r²SCAN run on Ti3W2Pt2C4 in R-3m finished: calculated energy band gap = 0.00 eV
a learned potential, on slabs that it relaxed and DFT didn't run on K2Se4SiZn in I-42m, #121 finished: average surface energy of the equilibrium crystal shape from slabs relaxed with a machine-learned potential rather than DFT = 0.38 J/m2, area fraction of the dominant facet family in the Wulff shape (MLIP-relaxed slabs, no DFT relaxation) = 45 %, flatness of the equilibrium crystal shape from slabs relaxed with a machine-learning potential rather than DFT = 1, elongation of the Wulff construction from slabs optimized with a machine learning interatomic potential but not with DFT = 1.82, Wulff shape sphericity (MLIP-relaxed slabs, no DFT relaxation) = 0.90
r²SCAN+U+rVV10 run on CuO2 in P21/c, #14 finished: density = 5.43 g cm⁻³, energy relative to competing phases = 138 meV atom⁻¹
r²SCAN run on HfMo2O8 in P-31c, #163 finished: enthalpy of formation = -2.57 eV atom⁻¹
r²SCAN run on N2ScTa in P63/mmc, #194, dilute solid solution of oxygen finished: enthalpy of solution of O substituting for N = -3.90 eV, E_sol(O_N) at the solubility limit = 1.60 eV, O_N defect relaxation volume ΔV_rel = 0.4 Å^3
r²SCAN run on BrC8Sc6Ta3 in P63/mmc, #194 finished: bulk modulus K = 180 GPa
r²SCAN+rVV10 run on BiLa3S3 in P213, #198 finished: enthalpy of formation = -2.10 eV atom⁻¹
r²SCAN run on IrMgOsTa in F-43m, #216 finished: volume = 15.3 Å³/atom
r²SCAN run on Na2BaCrO5 in I4/mcm finished: enthalpy of formation = -2.17 eV atom⁻¹
r²SCAN run on Mg3Be4CdH16 in P-4 finished: single-particle level of the hole polaron measured from the VBM = 3.80 eV, energy gain upon hole self-trapping = 1.37 eV
r²SCAN, without spin-orbit coupling, averaged at 300 K, over all directions run on AsCaMg2P in P2/c, #13 finished: average effective mass of holes = 0.48 m₀
r²SCAN0 run on Br32Ca16Cs15I16V in Cm, #8 finished: density = 3.84 g cm⁻³